DFT results

formula & symmetry & system & method & remark & result \\
\hline
Si-terminated NiSi2(111) slab with Ge substituted at one Si site 3.0 Å below the surface & - & - & BEEF-vdW on rescaled rev-vdW-DF2 geometries & the same calculation in rev-vdW-DF2 missed its lab check on pure metals & E_f(Ge_Si) with respect to solid Ge and Si 0.47 eV; E_seg (vs. equivalent site 4.6 Å deep, negative when this site is preferred) 0.01 eV \\
Hf0.5Zr0.5O2 (Pca2₁) doped with Ti at 9.38% of the cation sublattice & - & stress-free, one Zr15Hf14Ti3O64 SQS, homogeneous ferroelectric reversal along the tetragonal-mediated path & HSE06 on r2SCAN+rVV10 geometries & not checked against measurements & ferroelectric switching barrier 48.1 meV per formula unit \\
gaseous BH2Br⁻ & - & doublet, anion of: bromoborane & ωB97X-D3(BJ) & - & distance from central B to ligand H 1.205 Å; r(B-Br) 2.062 Å; Br-B-H bond angle 111 °; H–B–H valence angle 123 ° \\
the reaction CHOH* → CH* + OH* on Si-terminated CoSi2(111) & - & - & r2SCAN+rVV10//rev-vdW-DF2 & the same calculation in rev-vdW-DF2 missed its lab check & ETS − EIS, with the adsorbed reactant as initial state 0.51 eV \\
hydrogenated a-SiCN containing 39 atom % H (Si36N22C28H54 supercell) & - & reaction Si-H + H2S → Si-SH + H2 of one molecule with one Si-H bond, at one 1.49 Å bond picked as typical, with the attacked Si bonded to H at 1.49, N at 1.74, N at 1.75 and C at 1.88 Å, and the leaving H to 1 Si, at the transition state & r2SCAN+rVV10 & the glass is a bond-switching model & net Bader charge of the silicon atom under attack 2.83 e; Bader charge on the leaving H atom -0.27 e; partial charge (Bader) on the molecule's S -0.46 e; q_Bader(transferred H) 0.12 e \\
aluminum nitride & P63mc & ordered alloy formed by replacing 1 out of every 8 Al atoms with Si, WZ structure, P3m1 Al7SiN8 cell, charge state q = 0 & r²SCAN & - & average lattice parameter a referred to the host unit cell 3.093 Å; mean cell parameter c, normalised to the host cell 4.995 Å; volume change per Si atom relative to the pure host -0.7 Å^3 \\
amorphous Al2O3 between W(110) electrodes with 6.2 more O per nm² & - & O atom (bonded to 4 Al at 1.77 to 2.22 Å; 5.4 Å into the amorphous Al2O3 from the electrode's outer plane) in a stack & LAK ΔSCF on r2SCAN geometries & atoms' shifts narrowly missed their lab check; one small model of the interface; the stack has a lower, rebuilt form; the shift's zero is unsure by a few tenths of an eV & O 1s XPS chemical shift referenced to the average binding energy of amorphous Al2O3 sites 3 to 5.5 Å from the metal -0.13 eV \\
alpha-alumina & R-3c & antimony substitutional on aluminum (SbAl), charge -1, spin 1/2, about C3 symmetry, nucleus: O with 3 Al at 1.80 to 1.90 Å, 2.61 Å from the atom with the most spin, mean of 3 alike & PBEsol on HSE06 geometries & - & isotropic hyperfine parameter a for ¹⁷O -44.8 MHz; ¹⁷O dipolar hyperfine coupling T (A∥ = a_iso + 2T) -7.13 MHz; CQ(¹⁷O) 2.68 MHz; integrated spin magnetization in the atom's Voronoi volume 0.059 electrons \\
the reaction Ru(CH3)F4* + H* → RuF4* + CH4* on Al-terminated RuAl(100) & - & - & rev-vdW-DF2 & the saddle is only one stage's, and another may be higher; a much lower path may exist; DFT didn't follow the whole path & dTS(Ru-C), breaking bond 2.20 Å; forming C-H bond distance at the TS 1.57 Å; imaginary frequency of the transition state (magnitude, rigid slab) 471 cm-1; net Bader charge of the adsorbate at the transition state -2.50 e; zero-point energy correction to the forward activation energy 0.04 eV \\
amorphous In-Ga-Zn-O (In:Ga:Zn = 4:2:3) & - & O atom (neighbours Ga at 1.87 Å (which has 4 O), Zn at 2.04 Å (4 O), In at 2.19 Å (6 O), In at 2.23 Å (6 O); 2.38 Å from the defect) at interstitial H (charge -1; as H on metal; nearest metals In at 1.8 Å, Zn at 1.8 Å, Ga at 2.8 Å, In at 2.9 Å and Zn at 3.0 Å) & LAK on r2SCAN geometries & such values missed their lab check; a learned potential made the glass; usually not the lowest form at this charge & ¹⁷O NMR quadrupolar coupling parameter C_Q -1.70 MHz; ηQ 0.45 \\
gas-phase dissociation AlH(OtBu)⁺ (rearranged) → Al(OtBu) + H⁺ & - & - & ωB97M-V//ωB97X-D3(BJ) & not checked against measurements & reaction energy for dissociation at 0 K 8.27 eV \\
β-silicon nitride & - & boron–hydrogen defect pair (B_Si–H_i), total magnetic moment 0 μB for q = 0 and 1 μB for q = -1, metastable configuration at q = -1 & HSE & it has rearranged away from the named sites; one charge is never the lowest (negative U); such values missed their lab check & relaxation energy in charge state 0, from the equilibrium geometry of charge state -1 1.46 eV \\
O2/α-quartz SiO2(0001), geminal silanol density 9.7 nm⁻² & - & non-dissociative adsorption, θ = 0.70 nm⁻² & r2SCAN+rVV10 & - & energy cost of deforming the surface to its adsorbed geometry 0.00 eV; adsorbate deformation energy 0.00 eV; interaction energy of the deformed adsorbate and surface -0.16 eV; ΔEc,nl on adsorption (nonlocal dispersion term) -0.09 eV; ΔZPE of adsorption 0.01 eV; maximum adsorbate vibrational wavenumber (harmonic approximation) 1624 cm-1 \\
cubic diamond (carbon) & - & diffusion of interstitial germanium, path: the lowest for long-range travel, charge +2 & r²SCAN & a rival form or path lies close; this method missed its lab check & lowest eigenvalue of the saddle-point elastic dipole tensor relative to the orientation-averaged ground state (positive for lattice expansion) -37.3 eV; middle eigenvalue of ΔP = P_saddle − ⟨P_ground state⟩, with ⟨ ⟩ the average over orientations (positive for lattice expansion) -3.2 eV; max. principal value of the migration dipole tensor, transition state minus orientational average of the ground state (> 0 for expansion) 35.3 eV \\
gaseous GaMe(GeH3) & - & name: (germyl)(methyl)gallium & ωB97M-V//ωB97X-D3(BJ) & not checked against measurements & IE_ad 6.01 eV \\
hydroxylated bixbyite Y2O3(111) slab with 3.1 OH_br per nm² plus 0.5 adsorbed HF per nm² & - & removal of one surface atom as H2O(g), 1.94 nm² slab cell & RPBE//r2SCAN+rVV10 & not checked against measurements; an upper bound & lowest removal energy found among the sites, with any ligands supplied by the surface 1.62 eV \\
O at the asymmetric 35.4° grain boundary (1 -4 1)/(-11 -4 5) (Σ27) in fcc Cu & - & putative ground state, 2.46 solutes/nm² & GGA-PBEsol & not checked against measurements; the solute changed the boundary's structure; includes a gain of the host's own & Ē_seg per solute atom from the most stable bulk Cu site, negative if bound -1.36 eV \\
a-InGaZnO4 (cooling rate 270 K/ps) & - & Ga atom (bonded to 4 O; 3.88 Å from the defect) at an O vacancy (charge +2; the missing O was bonded to 1 In and 2 Zn; nearest metals Zn at 1.9 Å, Zn at 2.3 Å, In at 2.4 Å, Zn at 3.3 Å and In at 3.3 Å) & r²SCAN & not checked against measurements; a learned potential made the glass; without the cell's charged background, about 0.2 eV higher per unit of positive charge; with the core hole its sign may differ & Ga 1s binding energy shift in the initial-state approximation, relative to the Ga mean in the pristine film 0.20 eV; Ga 1s binding energy shift without final-state effects, relative to the same atom in the absence of the defect -0.03 eV \\
a 5-layer stack of H-MoTe2 in AbA BcB AbA BcB AbA stacking & - & sites lettered from the bottom, anions in capitals & r2SCAN+rVV10 & not checked against measurements & VBM at Γ relative to the vacuum level above -4.960 eV; share of the VBM partial charge density in layer 1 from the bottom 6 %; share of the VBM partial charge density in layer 2 from the bottom 27 %; share of the VBM partial charge density in layer 3 from the bottom 35 %; share of the VBM partial charge density in layer 4 from the bottom 27 %; share of the VBM partial charge density in layer 5 from the bottom 6 % \\
gaseous GaCl2(dmp)⁺ & - & doublet, cation of: dichloro(3-dimethylaminopropyl)gallium & ωB97X-D3(BJ) & - & distance from central Ga to ligand Cl 2.103 Å; distance from central Ga to ligand C 2.312 Å; r(Ga-N) 2.010 Å; C-Ga-Cl bond angle (min.) 103 °; widest angle at gallium between Ga–C and Ga–Cl bonds 104 °; C-Ga-N bond angle 87 ° \\
H adatom on Ru(0001) precovered with 6.9 CH3 per nm² & - & slab cell with a surface area of 1.02 nm² & r2SCAN+rVV10//rev-vdW-DF2 & the same calculation in rev-vdW-DF2 missed its lab check on clean surfaces & H2(g)-referenced formation energy -0.49 eV; change in adsorption energy relative to the clean surface (positive = weaker binding) 0.24 eV \\
a-In-Ga-Zn-O (In:Ga:Zn = 3:1:1) containing an H_i defect & - & - & DD-PBE0 & a learned potential made the glass; not checked against measurements & s.d. across samples of the charge transition level (CTL) for +1/-1 (each charge at its own lowest-energy site, hydride-only data for charge -1) 0.10 eV \\
cluster of 4 Ru atoms on Si(111) with each top Si atom bonded to one CH3 & - & lowest-lying isomer found, unreacted with the support & HSE06+D3(BJ)//r2SCAN+rVV10 & the same calculation in r2SCAN+rVV10 missed its lab check; may include a change of the surface itself; an atom lies within the surface; includes the cost of raising sunken adatoms to the surface & energy gain per atom on clustering of isolated adatoms (positive if clustering is favourable) -2.21 eV \\
(01-12) surface of InF3 & - & reaction In* + 3 F* + Hhfac(g) → In vacancy + InF2(hfac)(g) + HF(g) at a top In atom (originally bonded to 6 F), 1.17 nm² slab cell & rev-vdW-DF2//r2SCAN+rVV10 & r2SCAN+rVV10 missed its lab check on which materials etch & ΔE_rxn per atom removed (overall reaction) 3.65 eV \\
zinc-blende gallium arsenide & - & arsenic antisite on the gallium site (AsGa), spin state with total moment 1 μB for defect charge +1 and 0 μB for defect charge 0 & HSE & this level is far from its measurements & ε(+/0) − Ev 0.84 eV; donor ionization energy (+/0) 0.51 eV \\
CH2C adsorbed on Si-terminated IrSi(011) (axes b < a < c) & - & - & r2SCAN+rVV10//rev-vdW-DF2 & the same calculation in rev-vdW-DF2 missed its lab check & formation energy referenced to gas-phase CH4 and H2 2.74 eV \\
Σ5 (210)[001] symmetric tilt grain boundary in rock-salt MgO & - & - & GGA-PBEsol & from thin grains and few k-points, so it can be tenths of an eV off & highest occupied eigenvalue relative to the bulk VBM 0.03 eV; lowest unoccupied level measured from the bulk CBM -1.02 eV \\
NbC & Fm-3m & Co on Nb's site & PBEsol on r2SCAN geometries & not checked against measurements; the ideal crystal is unstable in this method & solution energy of Co relative to bulk Co and bulk Nb 3.92 eV \\
near-interfacial V_O in an amorphous SiO2/InGaZnO4 bilayer, both layers amorphous & - & interface 2, depth 0.1 Å into a-SiO2, CN(In) = 2, CN(Si) = 1 & HSE & one site in one model; a metastable level; a nearby site is lower; a lower state of another sort isn't counted; this method missed its lab check & (+2/+1) charge transition level above the a-InGaZnO4 VBM 2.59 eV; depth of the (+2/+1) defect level below the conduction band edge of amorphous InGaZnO4 0.03 eV; (+2/+1) charge transition level above the a-SiO2 VBM 3.74 eV; depth of the (+2/+1) defect level below the conduction band edge of amorphous SiO2 3.73 eV \\
trimethylindium on a clean tantalum (110) surface & - & non-dissociative adsorption, θ = 0.81 nm⁻² & r2SCAN+rVV10 & at best metastable, as a reacted form is lower in r2SCAN+rVV10 & Bader charge on the adsorbate (net, positive for electron loss) -0.84 e; Δφ upon adsorption -0.68 eV \\
HZO & Pc & interstitial hydrogen atom (H_i), ordered phase of the alloy, minimum-energy defect configuration at each q & DD-r2SCAN & not checked against measurements & minimum principal component of the elastic dipole tensor, charge state +1, Fermi level at the valence band maximum (positive for expansion) -2.1 eV; P2 (principal elastic dipole components ordered P1 ≤ P2 ≤ P3, positive = expansive), q = +1, EF = E_VBM 3.1 eV; largest principal value of the elastic dipole tensor in charge state +1 with the Fermi level at the VBM (positive for lattice expansion) 5.5 eV \\
freestanding GaN thin film with (10-10) orientation and 8 cation layers derived from the wurtzite structure (P63mc) & - & pristine surface & r2SCAN+rVV10 & not checked against measurements & effective coordination number in cation layer 1 from the surface, averaged over both faces 3.4; effective coordination number in cation layer 2 from the surface, averaged over both faces 4.0; effective coordination number in cation layer 3 from the surface, averaged over both faces 4.0; effective coordination number in cation layer 4 from the surface, averaged over both faces 4.0 \\